Within MACE-MPA-0 (machine-learned potential), MnNbCo4 [F-43m, No. 216] (1 + 1 superlattice) is found to have an elastic-constant Debye temperature T_D of 427.9 K.